Relaxed structures from a DFT study of the reaction O-H* + ZnEt2 → O-ZnEt* + C2H6 (first ligand exchange) on hydroxylated monoclinic ZrO2(-111), with 2.3 terminal OH, 2.3 bridging OH and 2.3 H2O per nm²

They can include metastable forms and reference structures, such as a clean host or a free molecule. Learned potentials proposed many of the starting structures, and made any amorphous part.

A slab (C2H28O84ZnZr36), relaxed in r2SCAN+rVV10 with the first 54 atoms held:
151
Lattice="11.9703 0 0 -4.9808 11.1149 0 0 0 27.5" pbc="T T F"
H 5.86 0.413 6.001
H 0.212 4.119 6
H 6.529 7.819 6
H 2.756 1.686 6.136
H 9.077 5.382 6.142
H 3.428 9.094 6.138
O 3.111 2.58 6.241
H 2.304 3.185 6.204
O -2.541 6.278 6.242
H 8.622 6.88 6.203
O 3.781 9.988 6.242
H 2.974 10.592 6.203
O 6.649 0.411 6.551
O 0.999 4.117 6.552
O 7.317 7.815 6.551
H 7.423 2.475 6.791
H 1.771 6.178 6.792
H -3.879 9.885 6.791
O 7.936 3.178 7.227
O 2.284 6.882 7.227
O -3.366 10.587 7.227
O 10.723 0.509 7.805
O 5.073 4.215 7.805
O -0.578 7.92 7.805
O 4.259 0.51 7.94
O -1.391 4.214 7.941
O 4.928 7.92 7.941
Zr 9.599 2.321 8.351
Zr 3.822 2.596 8.441
Zr 3.948 6.026 8.35
Zr -1.828 6.301 8.441
Zr -1.702 9.731 8.35
Zr 4.492 10.006 8.441
O 8.315 0.715 8.514
O 2.665 4.42 8.515
O -2.986 8.125 8.513
Zr 6.312 0.16 8.611
O 1.773 2 8.565
Zr 0.662 3.865 8.612
O 8.094 5.705 8.568
Zr 6.982 7.569 8.611
O 2.442 9.41 8.565
Zr 0.514 0.441 8.912
Zr 6.833 4.146 8.912
Zr 1.183 7.851 8.911
O 5.869 2.146 9.228
O 0.219 5.851 9.228
O 6.539 9.556 9.228
O -0.573 2.288 9.497
O 5.747 5.994 9.497
O 0.096 9.698 9.497
O 8.567 3.174 9.825
O 2.917 6.88 9.825
O -2.733 10.584 9.825
O 3.772 2.904 10.493
O -1.87 6.617 10.497
O 4.444 10.309 10.493
O 6.676 0.2 10.875
O 1.029 3.915 10.88
O 7.35 7.609 10.885
O 0.22 0.338 11.048
O 6.539 4.041 11.048
O 0.892 7.742 11.053
Zr 5.516 2.044 11.397
Zr -0.138 5.752 11.414
Zr 6.19 9.452 11.398
O 4.246 0.459 11.64
O -1.411 4.158 11.607
Zr -0.259 2.357 11.657
Zr 6.066 6.053 11.658
O 4.916 7.87 11.651
Zr 0.417 9.755 11.66
Zr 8.59 3.558 11.844
O 4.082 5.445 11.846
Zr 2.937 7.264 11.847
Zr -2.711 10.975 11.84
O 9.745 1.737 11.864
O -1.555 9.142 11.869
Zr 8.469 0.149 12.076
Zr 2.816 3.86 12.08
Zr -2.813 7.546 12.091
O 1.776 1.872 12.437
O 8.11 5.562 12.444
O 2.461 9.27 12.447
O 7.309 1.997 12.607
O 1.656 5.705 12.643
O -3.985 9.413 12.608
O 4.558 2.996 12.984
O -1.092 6.628 13.018
O 5.239 10.411 12.982
O -0.211 2.821 13.685
O 6.074 6.41 13.682
O 0.438 10.146 13.678
O 8.926 3.607 13.998
O 3.27 7.334 14.011
O -2.402 11.06 13.982
O 8.118 0.043 14.233
O -3.186 7.463 14.247
O 2.463 3.762 14.256
Zr 1.514 1.772 14.583
Zr 7.834 5.462 14.581
Zr 2.165 9.173 14.596
Zr -3.632 9.453 14.833
Zr 7.677 2.029 14.855
O 6.577 3.9 14.92
Zr 2.051 5.756 14.877
O 0.892 7.61 14.87
O 6.333 8.875 14.918
O 0.244 0.186 14.952
O 5.678 1.483 14.959
Zr 4.528 3.307 15.027
Zr 5.194 10.716 15.02
Zr -1.148 7.067 15.114
Zr -0.603 11.013 15.146
Zr -1.28 3.568 15.191
Zr 5.062 7.297 15.153
O 0.09 5.166 15.291
O 9.726 1.67 15.514
O 4.094 5.369 15.518
O -1.595 9.149 15.49
O 3.271 1.693 15.685
O -2.385 5.39 15.664
O 3.934 9.115 15.714
O 0.375 2.607 16.251
O 6.725 6.442 16.271
O 1.064 10.156 16.263
H 7.252 7.156 16.679
H 1.575 10.864 16.694
O 7.344 1.77 16.922
H 0.112 1.9 16.854
O -3.973 9.109 16.899
O 1.987 5.983 17.009
O 5.244 3.324 17.234
O -0.733 7.134 17.199
H 6.744 9.995 17.248
O 5.896 10.561 17.249
H 6.043 2.707 17.265
H 5.622 4.211 17.324
H 2.767 5.613 17.432
H -0.2 7.916 17.387
H -3.18 9.078 17.444
H 8.125 1.835 17.481
H 10.034 2.939 17.646
Zn 0.198 5.419 17.608
H 5.255 10.084 17.786
H 9.291 4.445 18.204
C 9.979 3.645 18.49
C -0.607 4.174 18.879
H 0.07 3.338 19.075
H 9.503 3.072 19.297
H -0.697 4.72 19.824

A slab (C2H28O84ZnZr36), relaxed in r2SCAN+rVV10 with the first 54 atoms held:
151
Lattice="11.9703 0 0 -4.9808 11.1149 0 0 0 27.5" pbc="T T F"
H 5.86 0.413 6.001
H 0.212 4.119 6
H 6.529 7.819 6
H 2.756 1.686 6.136
H 9.077 5.382 6.142
H 3.428 9.094 6.138
O 3.111 2.58 6.241
H 2.304 3.185 6.204
O -2.541 6.278 6.242
H 8.622 6.88 6.203
O 3.781 9.988 6.242
H 2.974 10.592 6.203
O 6.649 0.411 6.551
O 0.999 4.117 6.552
O 7.317 7.815 6.551
H 7.423 2.475 6.791
H 1.771 6.178 6.792
H -3.879 9.885 6.791
O 7.936 3.178 7.227
O 2.284 6.882 7.227
O -3.366 10.587 7.227
O 10.723 0.509 7.805
O 5.073 4.215 7.805
O -0.578 7.92 7.805
O 4.259 0.51 7.94
O -1.391 4.214 7.941
O 4.928 7.92 7.941
Zr 9.599 2.321 8.351
Zr 3.822 2.596 8.441
Zr 3.948 6.026 8.35
Zr -1.828 6.301 8.441
Zr -1.702 9.731 8.35
Zr 4.492 10.006 8.441
O 8.315 0.715 8.514
O 2.665 4.42 8.515
O -2.986 8.125 8.513
Zr 6.312 0.16 8.611
O 1.773 2 8.565
Zr 0.662 3.865 8.612
O 8.094 5.705 8.568
Zr 6.982 7.569 8.611
O 2.442 9.41 8.565
Zr 0.514 0.441 8.912
Zr 6.833 4.146 8.912
Zr 1.183 7.851 8.911
O 5.869 2.146 9.228
O 0.219 5.851 9.228
O 6.539 9.556 9.228
O -0.573 2.288 9.497
O 5.747 5.994 9.497
O 0.096 9.698 9.497
O 8.567 3.174 9.825
O 2.917 6.88 9.825
O -2.733 10.584 9.825
O 3.775 2.905 10.491
O -1.873 6.608 10.497
O 4.442 10.311 10.489
O 6.677 0.198 10.875
O 1.025 3.919 10.882
O 7.348 7.605 10.881
O 0.217 0.338 11.049
O 6.541 4.041 11.048
O 0.893 7.741 11.052
Zr 5.518 2.044 11.397
Zr -0.138 5.753 11.412
Zr 6.189 9.452 11.396
O 4.249 0.459 11.641
O -1.408 4.16 11.631
O 4.914 7.867 11.642
Zr -0.261 2.357 11.67
Zr 6.065 6.053 11.657
Zr 0.416 9.756 11.659
Zr 8.591 3.556 11.848
O 4.083 5.445 11.847
Zr 2.939 7.264 11.847
Zr -2.712 10.971 11.835
O 9.743 1.734 11.864
O -1.556 9.143 11.853
Zr 8.469 0.146 12.075
Zr 2.818 3.859 12.074
Zr -2.818 7.553 12.084
O 1.783 1.874 12.42
O 8.111 5.562 12.447
O 2.459 9.268 12.448
O 7.309 1.999 12.608
O 1.654 5.704 12.65
O -3.985 9.409 12.596
O 4.56 2.994 12.983
O -1.079 6.664 13.011
O 5.22 10.387 12.977
O -0.228 2.779 13.709
O 6.073 6.426 13.682
O 0.437 10.131 13.683
O 8.929 3.605 14.013
O 3.265 7.325 14.007
O -2.375 11.052 13.974
O 8.116 0.047 14.236
O 2.473 3.759 14.245
O -3.192 7.471 14.237
Zr 1.521 1.749 14.554
Zr 7.828 5.466 14.578
Zr 2.169 9.168 14.595
O 0.235 0.181 14.817
Zr -3.633 9.458 14.835
Zr 7.676 2.031 14.859
O 6.568 3.906 14.907
Zr 2.051 5.738 14.874
O 0.917 7.596 14.949
O 5.674 1.489 14.961
Zr 4.525 3.308 15.025
O 6.336 8.885 14.966
Zr 5.185 10.712 15.018
Zr -1.156 7.077 15.088
Zr -1.286 3.555 15.231
O 0.058 5.166 15.212
Zr 5.058 7.301 15.162
Zr -0.597 11.011 15.152
O 9.722 1.665 15.536
O 4.074 5.393 15.543
O -1.582 9.141 15.481
O 3.269 1.696 15.692
O -2.392 5.409 15.652
O 3.932 9.106 15.697
O 0.423 2.51 16.249
O 6.724 6.435 16.273
O 1.073 10.157 16.264
H 7.242 7.141 16.699
H 1.589 10.853 16.707
O 7.346 1.816 16.926
H 0.938 2.999 16.9
O -3.933 9.205 16.9
O 1.83 5.52 17.017
H 11.314 0.578 17.234
O 5.24 3.353 17.235
O -0.762 7.107 17.212
O 5.956 10.799 17.199
H 6.045 2.744 17.274
H 5.608 4.245 17.314
H 6.747 10.181 17.257
Zn -0.075 5.292 17.439
H -0.147 7.826 17.395
H -3.131 9.143 17.428
H 8.13 1.816 17.484
H 10.236 3.188 17.59
H 2.608 5.392 17.563
C -1.311 3.973 18.244
H 8.932 5.293 18.189
C 9.495 4.707 18.918
H -0.751 3.373 18.971
H 8.8 4.018 19.409
H -2.117 5.405 19.677

A slab (C2H28O84ZnZr36), relaxed in r2SCAN+rVV10 with the first 54 atoms held:
151
Lattice="11.9703 0 0 -4.9808 11.1149 0 0 0 27.5" pbc="T T F"
H 5.86 0.413 6.001
H 0.212 4.119 6
H 6.529 7.819 6
H 2.756 1.686 6.136
H 9.077 5.382 6.142
H 3.428 9.094 6.138
O 3.111 2.58 6.241
H 2.304 3.185 6.204
O -2.541 6.278 6.242
H 8.622 6.88 6.203
O 3.781 9.988 6.242
H 2.974 10.592 6.203
O 6.649 0.411 6.551
O 0.999 4.117 6.552
O 7.317 7.815 6.551
H 7.423 2.475 6.791
H 1.771 6.178 6.792
H -3.879 9.885 6.791
O 7.936 3.178 7.227
O 2.284 6.882 7.227
O -3.366 10.587 7.227
O 10.723 0.509 7.805
O 5.073 4.215 7.805
O -0.578 7.92 7.805
O 4.259 0.51 7.94
O -1.391 4.214 7.941
O 4.928 7.92 7.941
Zr 9.599 2.321 8.351
Zr 3.822 2.596 8.441
Zr 3.948 6.026 8.35
Zr -1.828 6.301 8.441
Zr -1.702 9.731 8.35
Zr 4.492 10.006 8.441
O 8.315 0.715 8.514
O 2.665 4.42 8.515
O -2.986 8.125 8.513
Zr 6.312 0.16 8.612
O 1.773 2 8.566
Zr 0.662 3.864 8.612
O 8.094 5.704 8.568
Zr 6.982 7.569 8.612
O 2.442 9.41 8.565
Zr 0.514 0.441 8.912
Zr 6.834 4.146 8.912
Zr 1.183 7.85 8.912
O 5.869 2.146 9.228
O 0.219 5.851 9.228
O 6.539 9.556 9.228
O -0.573 2.288 9.497
O 5.747 5.994 9.497
O 0.096 9.698 9.497
O 8.567 3.174 9.825
O 2.917 6.88 9.825
O -2.733 10.584 9.825
O 3.777 2.901 10.497
O -1.878 6.605 10.489
O 4.444 10.314 10.491
O 6.675 0.213 10.882
O 1.028 3.899 10.88
O 7.346 7.608 10.876
O 0.221 0.336 11.048
O 0.886 7.747 11.049
O 6.543 4.036 11.052
Zr 5.513 2.048 11.412
Zr -0.132 5.747 11.396
Zr 6.187 9.453 11.397
O 4.242 0.454 11.632
O -1.406 4.162 11.643
O 4.919 7.868 11.642
Zr -0.255 2.347 11.658
Zr 6.066 6.05 11.659
Zr 0.408 9.766 11.67
O 9.732 1.739 11.846
Zr 8.589 3.559 11.847
Zr 2.938 7.266 11.835
Zr -2.71 10.966 11.848
O 4.094 5.437 11.851
O -1.558 9.144 11.863
Zr 8.469 0.154 12.074
Zr 2.833 3.848 12.083
Zr -2.832 7.556 12.074
O 1.79 1.856 12.447
O 8.109 5.562 12.448
O 2.452 9.283 12.419
O 1.666 5.703 12.596
O -3.992 9.409 12.608
O 7.304 1.999 12.65
O 4.572 2.961 13.011
O -1.098 6.684 12.977
O 5.23 10.405 12.983
O -0.249 2.717 13.683
O 6.086 6.422 13.683
O 0.44 10.184 13.709
O 8.914 3.619 14.007
O 3.275 7.346 13.974
O -2.372 11.014 14.013
O 8.122 0.053 14.244
O 2.458 3.765 14.236
O -3.185 7.456 14.235
Zr 1.507 1.76 14.578
Zr 7.818 5.462 14.595
Zr 2.19 9.157 14.554
Zr 2.017 5.751 14.835
O 0.905 7.59 14.822
O 0.248 0.199 14.912
Zr 7.699 2.031 14.874
Zr -3.626 9.44 14.858
O 6.568 3.889 14.953
O 0.014 5.179 14.962
Zr -1.136 7.006 15.018
O 6.343 8.897 14.957
Zr 5.194 10.717 15.025
Zr 4.494 3.371 15.088
O 5.706 1.46 15.209
Zr -1.263 3.595 15.162
Zr 5.053 7.305 15.152
Zr -0.617 10.963 15.231
O 9.723 1.687 15.545
O 4.067 5.435 15.482
O -1.579 9.074 15.537
O 3.257 1.703 15.652
O -2.388 5.401 15.697
O 3.939 9.106 15.691
O 1.095 9.924 16.248
O 0.405 2.732 16.272
O 6.724 6.454 16.263
H 0.923 3.441 16.695
H 7.239 7.154 16.701
O 1.712 5.484 16.898
O -3.959 9.212 16.924
H 1.614 10.42 16.89
O 7.475 1.794 17.016
O 4.888 3.4 17.213
O -0.366 7.085 17.201
H 0.013 7.977 17.24
O 5.907 10.756 17.236
H 11.259 0.532 17.317
H 0.423 6.465 17.258
H 6.71 10.145 17.275
Zn 5.568 1.585 17.44
H 5.505 4.118 17.396
H 2.515 5.424 17.425
H -3.175 9.21 17.481
H 8.253 1.676 17.565
H -1.067 10.592 17.586
C 4.332 0.263 18.242
H 2.601 1.578 18.185
C 3.165 0.992 18.914
H -0.087 10.779 18.969
H 2.469 0.301 19.402
H 3.519 1.689 19.676

A slab (C2H28O84ZnZr36), relaxed in r2SCAN+rVV10 with the first 54 atoms held:
151
Lattice="11.9703 0 0 -4.9808 11.1149 0 0 0 27.5" pbc="T T F"
H 5.86 0.413 6.001
H 0.212 4.119 6
H 6.529 7.819 6
H 2.756 1.686 6.136
H 9.077 5.382 6.142
H 3.428 9.094 6.138
O 3.111 2.58 6.241
H 2.304 3.185 6.204
O -2.541 6.278 6.242
H 8.622 6.88 6.203
O 3.781 9.988 6.242
H 2.974 10.592 6.203
O 6.649 0.411 6.551
O 0.999 4.117 6.552
O 7.317 7.815 6.551
H 7.423 2.475 6.791
H 1.771 6.178 6.792
H -3.879 9.885 6.791
O 7.936 3.178 7.227
O 2.284 6.882 7.227
O -3.366 10.587 7.227
O 10.723 0.509 7.805
O 5.073 4.215 7.805
O -0.578 7.92 7.805
O 4.259 0.51 7.94
O -1.391 4.214 7.941
O 4.928 7.92 7.941
Zr 9.599 2.321 8.351
Zr 3.822 2.596 8.441
Zr 3.948 6.026 8.35
Zr -1.828 6.301 8.441
Zr -1.702 9.731 8.35
Zr 4.492 10.006 8.441
O 8.315 0.715 8.514
O 2.665 4.42 8.515
O -2.986 8.125 8.513
Zr 6.312 0.16 8.612
O 1.773 2 8.566
Zr 0.662 3.864 8.612
O 8.094 5.704 8.568
Zr 6.982 7.569 8.612
O 2.442 9.41 8.565
Zr 0.514 0.441 8.912
Zr 6.834 4.146 8.912
Zr 1.183 7.85 8.912
O 5.869 2.146 9.228
O 0.219 5.851 9.228
O 6.539 9.556 9.228
O -0.573 2.288 9.497
O 5.747 5.994 9.497
O 0.096 9.698 9.497
O 8.567 3.174 9.825
O 2.917 6.88 9.825
O -2.733 10.584 9.825
O 3.768 2.902 10.493
O -1.864 6.617 10.505
O 4.45 10.324 10.483
O 6.672 0.211 10.866
O 1.035 3.927 10.889
O 7.355 7.605 10.89
O 0.218 0.337 11.044
O 6.542 4.05 11.053
O 0.887 7.734 11.057
Zr 5.516 2.047 11.385
Zr -0.131 5.75 11.414
Zr 6.191 9.448 11.39
O 4.244 0.452 11.635
Zr -0.256 2.358 11.648
O -1.41 4.162 11.586
O 4.914 7.87 11.61
Zr 6.049 6.063 11.707
Zr 0.413 9.758 11.651
Zr 8.589 3.577 11.846
O 4.073 5.442 11.846
Zr 2.941 7.275 11.838
Zr -2.712 10.964 11.844
O 9.756 1.749 11.886
O -1.556 9.127 11.877
Zr 8.47 0.162 12.055
Zr 2.818 3.856 12.095
Zr -2.83 7.543 12.088
O 1.773 1.856 12.432
O 2.458 9.295 12.41
O 8.1 5.574 12.464
O 7.315 2.013 12.594
O -3.997 9.408 12.611
O 1.665 5.709 12.684
O 4.551 2.973 12.972
O -1.092 6.595 13.04
O 5.232 10.393 12.966
O -0.183 2.88 13.672
O 6.065 6.44 13.731
O 0.432 10.135 13.671
O 3.317 7.39 13.943
O 8.939 3.639 14.001
O -2.393 11.027 13.987
O 8.125 0.066 14.199
O -3.172 7.48 14.249
O 2.433 3.725 14.261
Zr 1.537 1.761 14.577
Zr 7.8 5.491 14.595
Zr 2.189 9.193 14.554
Zr 7.685 2.043 14.84
O 0.897 7.613 14.757
Zr -3.675 9.441 14.845
O 0.232 0.184 14.889
O 5.699 1.45 14.945
O 6.596 3.887 14.917
Zr 2.096 5.786 14.869
Zr 4.532 3.265 15.006
O 6.308 8.858 14.997
Zr 5.198 10.722 14.991
Zr -1.099 7.135 15.067
Zr -1.263 3.542 15.174
Zr -0.59 10.996 15.152
O 4.149 5.259 15.291
Zr 4.93 7.285 15.289
O 9.737 1.705 15.503
O 0.186 5.199 15.54
O -1.601 9.128 15.545
O 3.279 1.65 15.692
O -2.333 5.427 15.668
O 3.926 9.21 15.7
O 0.377 2.541 16.24
O 1.092 10.137 16.246
O 6.693 6.41 16.315
O 2.938 6.849 16.563
H 7.203 7.116 16.746
H 1.61 10.849 16.662
H 0.062 1.803 16.778
O 7.369 1.76 16.909
O -3.971 9.248 16.943
H 2.429 7.56 16.97
O 5.235 3.298 17.225
O -0.56 7.136 17.214
H 6.746 10.108 17.247
O 5.897 10.681 17.24
H 6.054 2.715 17.257
H 5.562 4.199 17.355
Zn -0.778 5.289 17.446
H 8.161 1.821 17.452
H -3.177 9.36 17.473
H 10.225 2.916 17.751
H -0.896 7.823 17.791
H 5.258 10.222 17.794
H 8.339 4.596 18.166
C -1.608 3.802 18.388
C 9.004 4.231 18.954
H -0.935 3.458 19.179
H 8.488 3.409 19.462
H 9.108 5.04 19.681
